HISS gives an As$_{\mathrm{S}}$ center in MgAg$_2$TiS$_4$ (I$\bar{4}$, tetragonal) (1 in 16) a theoretical electronic gap between occupied and empty levels of 1.178 eV, a total spin magnetic moment of the cell of 1 Bohr magnetons and a highest spin magnetic moment among all atomic sites of 0.357 Bohr magnetons.
DFT-PBEsol gives a (100) film of BaNi2Si (about 10 Å thick) a vacuum work function of 2.87 eV.
DFT-HSE06 gives LuTlPo$_2$(11$\bar{2}$0) surface (R$\bar{3}$m, rhombohedral) (4.4 Å film) an average nearest-neighbor distance of 3.102 Å, a z$_{max}$ − z$_{min}$ of the slab's atomic positions of 2.759 Å and a minimum distance between any two atoms of 3.000 Å.
r2SCAN+D3(BJ) gives InSbSe$_3$ (Cmc2$_1$, orthorhombic) a CBM effective mass of 0.28 m0.
DFT-r2SCAN predicts that a Ru$_{\mathrm{Ir}}$ center in CaZrIr$_4$Si$_4$ (P4/mmm, tetragonal) (1 in 12) has a lattice parameter a of 4.033 Å, a lattice constant c of 9.859 Å, an average distance from the dopant site to its 4 nearest neighbors of 2.350 Å and a relative change in volume per atom of 0.070 %.
DFT-r2SCAN gives MoGaO$_4$(110) surface (I4$_1$md, tetragonal) (9.2 Å film) a γ$_{surf}$ of 1.08 J m-2.
DFT-HSE06 gives La$_3$Ga$_2$Ge$_4$(010) surface (C2/m, monoclinic) (8.5 Å film) a theoretical band gap of 0.00 eV.
DFT (LDA) predicts that a Sb$_{\mathrm{Mo}}$ center (5-fold site) in TlMo$_2$O$_2$Cl$_7$ (P$\bar{1}$, triclinic) (1 in 8) (remark: doubtful: it includes the strain energy of another functional's geometry) has a ΔE$_{sub}$ of 4.73 eV.